PdPtS2Se2 in P-1 by LDA (remark: doubtful: it relaxed to a cell whose proportions differ from the given one's by over 8%) => average volume per atom 19.1 Å^3/atom
C2MoSi in P63mc, substitutional phosphorus impurity at the carbon site (next to 3 Mo and 1 Si), 1 in 16 by GGA-PBE (remark: doubtful: the average over energy may be far from the value at the Fermi level itself, and can even change the other way) => DOS near EF (about ±0.4 eV) 0.456 states/eV per atom
AlAsGaN in P3m1, neutral gallium vacancy (4-fold site), 32-atom cell, from the pure elements by BLYP (remark: doubtful: it includes the strain energy of another functional's geometry) => ΔEf -0.18 eV
GaAlNP in R3m by GGA-PBEsol => average volume per atom 15.2 Å^3/atom
C3Ta2V in C2/m, substitutional molybdenum impurity at the tantalum site, 1 in 10 by GGA-PBEsol => DOS near EF (about ±0.4 eV) 0.432 states/eV per atom
GeMnSn(100) surface in P4/nmm, 8.6 Å film by WC (remark: not the ground state) => WF 4.36 eV
C5MoZr4 in R-3m, neutral molybdenum on the zirconium site (site 1 of 2), 30-atom cell, from the pure elements by PET-MAD-S 1.6 (machine-learned potential) => ΔEf 2.09 eV
Ge2S5Se3Sn2 in Cm by GGA-PBEsol => average volume per atom 22.3 Å^3/atom
MoS2Te2W in P-6m2, substitutional iodine impurity at the tellurium site, 12.5% I by rev-vdW-DF2 => computed width of the largest electronic gap close to EF 0.279 eV, computed energy of the lowest unoccupied state relative to the highest occupied state 0.000 eV
alpha-tin monoxide in P4/nmm, free-standing 2D crystal, 4 layers by LDA => electron affinity χ 4.28 eV [experiment: SnO (P4/nmm): electron affinity = 3.8 eV (printed film about 4 nm thick, UPS)]
Mo2Se8TaW in P-6m2 by PBE+D3(BJ) => DOS near EF (about ±0.4 eV) 0.203 states/eV per atom
ScAlN2 in C2 by GGA-PBE => computed VBM–CBM gap 0.96 eV